Simulation summary

Crystal & Space group & Case & Functional & Remark & Result \\
\hline
CsH₂P & Cm & - & DFT-HSE06 & - & theoretical band gap 2.65 eV \\
open-framework Si (Si24) & - & (010) biaxial strain, ε = +0.5% & DFT-HSE06 & - & softest optical mode frequency at q = 0 (negative if unstable) 62.51 cm-1 \\
Cu₇Co & Fm3̄m & - & PBEsol+DMFT & not the ground state & largest long-lived d-shell local moment in the paramagnetic state 1.240 μ_B; maximum instantaneous local moment of a d shell 1.686 μ_B; quasiparticle mass renormalisation 3.446 \\
CsTlCu2Br3Cl & P1 & - & DFT-r2SCAN & - & lattice parameter a 6.752 Å; lattice constant b 7.046 Å; cell length c 7.181 Å; theoretical density 4.499 g/cc; avg. NN distance r_NN 2.476 Å; mean bond length at the Cu site for 2-fold coordination 2.223 Å \\
HfTi2In & Pmmm & - & DFT-HSE06 & - & v_t (polycrystal) 2.535 km/s; θ_D from elastic constants 312.7 K \\
In2S2Te & Immm & - & PET-OMat-S (machine-learned potential) & - & G_VRH 17.02 GPa; Young's modulus (Voigt–Reuss–Hill average) 44.11 GPa; Poisson's ratio from the Hill-averaged bulk and shear moduli 0.296; polycrystalline P-wave velocity 3.449 km/s; v_t (polycrystal) 1.856 km/s; θ_D from elastic constants 202.4 K \\
ScPb2TaO6 & Amm2 & - & DFT-r2SCAN & doubtful: two programs disagree under PBEsol & conduction-band effective mass 0.36 m0 \\
SrGeF₆ & Fm3̄m & (111) biaxial strain, ε = +2.4% & DFT-r2SCAN & - & strain-induced change in total energy 2.279 meV per atom; mean in-plane normal stress in the tension-positive convention 0.832 GPa \\